{"compound": "Al(NH2) + F channel of gas-phase AlF(NH2) dissociation", "method": "CCSD(T)//ωB97X-D3(BJ)", "remark": "not checked against measurements", "BDE(0 K) [eV]": 4.92}
{"compound": "reaction Ru(CH2CHCHCH2)(PhEt)(g) + 2 (CH3)3CNH2(g) → Ru(s) + 9 C2H4(g) + 2 HCN(g)", "system": "PhEt: ethylbenzene", "method": "ωB97M-V with measured sublimation enthalpies", "remark": "this method missed its lab check", "ΔH(298 K) of reaction [eV]": 7.96}
{"compound": "CHCHCHCH(CH)O_ads on molybdenum (111)", "method": "optB88-vdW//rev-vdW-DF2", "remark": "the same calculation in rev-vdW-DF2 missed its lab check", "ΔE_form with CH4, H2O and H2 gases as the energy reference [eV]": 3.65}
{"compound": "interstitial H near the interface of amorphous SiO2 on amorphous InGaZnO4 (model 2)", "system": "0.8 Å into the amorphous InGaZnO4 from interface 2, bonded to 1 O at charge +1, bonded to 1 Ga + 1 In at charge -1", "method": "HSE06", "remark": "one site in one model; one charge is only metastable; the glass itself may hold the carrier; its depth differs with its charge; this method missed its lab check; includes rebonding", "ΔQ between the relaxed geometries of charge states +1 and -1 [amu^½ Å]": 10.2}